DFT results

SCAN+rVV10 gives a Pb_Bi center in rhombohedral Pd3Bi3Sb in R-3 (site fraction 1/12) a density of states within about 0.4 eV of the Fermi energy of 0.452 states/eV per atom.

r²SCAN gives a Cu_Pd center (next to 12 Pd) in cubic MnPd7 in Fm-3m (site fraction 1/28) (remark: not the ground state) a density of states within about 0.4 eV of the Fermi energy of 0.902 states/eV per atom, a near-EF spin polarization of -25.49 % and a maximum local spin moment of 4.221 μB.

GGA-PBEsol gives a V_Ag^0 center (12-fold site) in orthorhombic CaAg4P2 in Cmmm (35-atom simulation cell) a density of states within about 0.4 eV of the Fermi energy of 0.251 states/eV per atom.

HISS predicts that a V_C^0 center (site 3 of 3) in monoclinic Ti6C5F in C2/m (36-atom simulation cell) has a density of states within about 0.4 eV of the Fermi energy of 0.238 states/eV per atom.

GGA-PBEsol predicts that a Zr_i^0 center in trigonal Sc3Zr3MnAs2 in P31m (27-atom simulation cell) has a density of states within about 0.4 eV of the Fermi energy of 0.944 states/eV per atom.

r2SCAN+rVV10 predicts that a V_Co^0 center in rhombohedral CoTeS2 in R-3m (28-atom simulation cell) has a density of states within about 0.4 eV of the Fermi energy of 0.379 states/eV per atom.

r2SCAN+rVV10 predicts that B substituting for C (site 1 of 2) in β-Nb2C in P-31m (16.7% B) has a density of states within about 0.4 eV of the Fermi energy of 0.497 states/eV per atom.

r²SCAN predicts that a neutral Zn vacancy in La2Rh3ZnSi4 in P-4m2 (40-atom cell) has a density of states within about 0.4 eV of the Fermi energy of 0.603 states/eV per atom.

r²SCAN predicts that a V_Ge^0 center (site 1 of 6) in trigonal ordered Sn0.3125Ge0.375Si0.3125 in P3m1 (64-atom simulation cell) has a density of states within about 0.4 eV of the Fermi energy of 0.135 states/eV per atom.

r2SCAN+rVV10 predicts that a neutral Cu vacancy in Hf2FeCu in Fm-3m (32-atom cell) has a density of states within about 0.4 eV of the Fermi energy of 0.694 states/eV per atom, a near-EF spin polarization of -6.39 %, a total magnetic moment per cell of 2.115 μB and a maximum local spin moment of 1.624 μB.

rMS-RPBEl predicts that tetragonal FeRh2Al3 in P4/mmm has a density of states within about 0.4 eV of the Fermi energy of 0.429 states/eV per atom.

GGA-PBEsol gives a V_O^0 center (site 3 of 4) in monoclinic Cu2As2O7 in C2/c (44-atom simulation cell) (remark: not the ground state; doubtful: the moment doesn't fit the electron count, so bands are partly filled on this k-mesh) a density of states within about 0.4 eV of the Fermi energy of 0.262 states/eV per atom, a near-EF spin polarization of -0.65 %, a total magnetic moment per cell of 3.855 μB and a maximum local spin moment of 0.594 μB.

revTPSS gives tetragonal Mg2Sc2Pd in I4/mmm (remark: doubtful: the average over energy may be far from the value at the Fermi level itself, and can even change the other way) a density of states within about 0.4 eV of the Fermi energy of 0.794 states/eV per atom.

LDA predicts that tetragonal CaLa2SbN in P4/mmm has a density of states within about 0.4 eV of the Fermi energy of 0.625 states/eV per atom.

WC predicts that tetragonal ScFeCo2C in P4/mmm has a density of states within about 0.4 eV of the Fermi energy of 0.715 states/eV per atom, a near-EF spin polarization of -23.39 % and a maximum local spin moment of 0.508 μB.

OFR2 gives HfTe in P4/nmm a density of states within about 0.4 eV of the Fermi energy of 0.653 states/eV per atom.